First-principles data

When a RuO2(110)/BaTiO3(001)/RuO2(110) capacitor (P4mm film, O-terminated electrodes) under short-circuit conditions (11 cation planes thick, ending in TiO2, rutile RuO2 strained to fit the film, abrupt single-domain model) is calculated with r2SCAN+rVV10 (remark: not checked against measurements), the mid-film out-of-plane polarization as a fraction of the bulk value is 57 %.